Computed values

According to WC, a neutral Na vacancy in NaBiTi2O6 (space group P4mm) (40-atom cell) (remark: doubtful) has a cell spin magnetic moment of 0.176 Bohr magnetons and a highest spin moment of any atom of 0.014 Bohr magnetons.
According to r2SCAN+rVV10, tin on the copper site (Sn_{Cu}) in stannite Cu2ZnGeSe4 (1 in 8) has a substitution energy E_sub of 2.10 eV.
According to DFT (r2SCAN), antimony on the tin site (Sb_{Sn}) (next to 2 Si and 2 Sn) in ordered Si0.5Sn0.5 (space group P1) (1 in 16) has a substitution energy E_sub of 0.43 eV.
At the TM level, a (10-10)-oriented surface of ordered InP0.5Sb0.5 (space group P-3m1) (3.4 Å film) (remark: doubtful) shows an electronic density of states near the Fermi level (within about 0.2 eV) of 0.357 states/eV per atom.
According to DFT-LDA, a (110) film of Hf2ZnIn (about 8 Å thick) has a WF of 3.80 eV.
At the hybrid DFT (HSE06) level, Ta3W (space group R-3m) shows an electronic density of states near the Fermi level (within about 0.2 eV) of 0.829 states/eV per atom and a Fermi-surface average of vF of 6.845 10⁵ m/s.
At the DD-RSH-CAM level, lead on the sodium site (Pb_{Na}) (site 3 of 3) in Na3InCl6 (space group R3) (1 in 9) (remark: doubtful) shows a theoretical largest spacing between adjacent energy levels near the Fermi level of 2.799 eV.
At the hybrid DFT (HSE06) level, a (100)-oriented surface of Ta2VO6 (space group P4_2/mnm) (9.5 Å film) (remark: not the ground state) shows an E_vac − E_VBM of 6.09 eV.
According to HSEsol, a (10-10)-oriented surface of Zr3CoAl3Sn2 (space group P-62m) (12.1 Å film) (remark: doubtful: it includes the strain energy of another functional's geometry) has a surface energy γ of 1.37 J m-2.
At the DFT-LDA level, a neutral zinc antisite on the cadmium site (Zn_{Cd}) in CdZn2S2Te (space group P3m1) (24-atom cell, from the pure elements) (remark: doubtful: it includes the strain energy of another functional's geometry) shows a ΔEf of -0.10 eV.
At the DFT (r2SCAN) level, palladium on the titanium site (Pd_{Ti}) in β-Ti3Au (space group Pm-3n) (1 in 24) shows a substitution energy E_sub of -0.37 eV.
According to DFT (PBEsol), a neutral phosphorus vacancy (V_{P}) in Y3PO3 (space group P-1) (28-atom cell, from the pure elements) has a ΔEf of 3.96 eV.
According to HSEsol, a neutral rhodium vacancy (V_{Rh}) in Ir7Rh (space group Fm-3m) (32-atom cell) has an electronic density of states near the Fermi level (within about 0.4 eV) of 0.751 states/eV per atom.
According to DFT (r2SCAN), a (010)-oriented surface of Y2IrNi (space group Amm2) (7.7 Å film) has an electronic density of states near the Fermi level (within about 0.2 eV) of 0.641 states/eV per atom.
According to DD-r2SCANH, Ga substituting for Sc in Sc6TeO12 (space group R-3) (1 in 12) has a theoretical largest spacing between adjacent energy levels near the Fermi level of 6.327 eV and a theoretical electronic gap between occupied and empty levels of 6.327 eV.
At the DFT (PBEsol) level, Nb4Co4Ga2SbAs (space group I-4) (remark: doubtful) shows an electron effective mass of 0.29 m0.